Simulation summary

orthorhombic S2 Sc2 Te1 (space group Immm) | r2SCAN + spin-orbit coupling (remark: The undoped crystal's own electrons and holes change the coefficient by 10 μV/K or more up to 10¹⁸ per cm³ at 900 K, and the second set's often at heavier doping and lower temperature too. Those values hang on the gap, and on giving electrons and holes the same relaxation time. r2SCAN usually makes a gap too narrow. HSE06 gives these bands a gap of 1.43 eV) | undoped Seebeck coefficient with scattering by density of states (600 K): 705 μV/K | undoped Seebeck coefficient with scattering by density of states (900 K): 460 μV/K
TaS5 (space group P21/m) | HSE06 + spin-orbit coupling | undoped Seebeck coefficient with scattering by density of states (300 K): -12 μV/K | undoped Seebeck coefficient with scattering by density of states (600 K): -11 μV/K | undoped Seebeck coefficient with scattering by density of states (900 K): -4 μV/K